Calculations on orthorhombic MgAuAs [Pnma] with r2SCAN+rVV10 yield a net magnetization of 0.00 μ_B/atom.
Calculations on cubic silver iodide [Fm$\bar{3}$m] with r2SCAN+rVV10 yield an energy of the zinc blende (B3) polymorph relative to this phase of 10 meV atom⁻¹.
Calculations on monoclinic GeTeSe [P2$_1$/m] with vdW-DF3-opt2 yield a calculated electronic band gap of 0.00 eV.
With r2SCAN, we obtain for LiScCo2Pd2Sn2 [P4mm] a G-modulus of 57 GPa and a tensile modulus of 146 GPa.
Calculations on triclinic Cd$_3$O$_2$(TeO$_3$) [P$\bar{1}$] with r2SCAN+rVV10 yield a heat of formation of -1.22 eV per atom.
With r2SCAN, we obtain for CuGa2RhS5 [P1] a theoretical density of 4.42 g cm⁻³, an energy above the convex hull of competing phases of -14 meV atom⁻¹ and an E$_{coh}$ of 4.04 eV per atom.
Calculations on Li2FeCuAs2 [R3m] with r2SCAN yield a heat of formation of -0.35 eV per atom.
With r2SCAN, we obtain for triclinic HfFeCu$_2$ [P1] (remark: the magnetic order is undecided) a maximum local moment m$_{max}$ of 2.44 μ_B and a modulus of the electron spin polarization P(E$_F$) of 4 %.
Calculations on MoF4 [I4/m] with r2SCAN+U+rVV10 yield a compression modulus of 44 GPa.
With r2SCAN, we obtain for CaFe4As12 [Im-3] a heat of formation of -0.25 eV per atom.
Calculations on tetragonal Ca$_2$SnS$_4$ [I$\bar{4}$] with r2SCAN+rVV10 yield a volume of 30.1 Å3/atom.
Calculations on orthorhombic alumina [Pna2$_1$] (spin polarization neglected) with r2SCAN yield a heat of formation of -3.28 eV per atom. Experiment gives Al2O3 (κ, Pna21) a formation enthalpy of -1662.3 kJ/mol (298.15 K).
With PBEsol+DMFT at 600 K with J = 0.4 eV and a fixed double counting, we obtain for NbFeB2 [Pnma] (j: 0.4, double counting: fixed, bands: pbesol, kelvin: 600) a magnetic-ion share of the DMFT DOS at the gap edge where that share is smaller (0 if gapless or if a wide band sets the gap) of 0.00 %.
Calculations on orthorhombic Rb$_3$AsSe$_4$ [Pnma] (start: r²SCAN) with G0W0@r2SCAN yield a minimum direct G0W0 band gap (r2SCAN starting point) of 3.21 eV and an E$_g$,dir − E$_g$ (G0W0 on r2SCAN) of 0.00 eV.
With r2SCAN, we obtain for the (111) surface of Mn3Si [Pm-3n] an electron work function of 4.08 eV.
Calculations on Ni2Pd3Cu [C2/m] with r2SCAN yield a net magnetization of 0.46 μ_B/atom.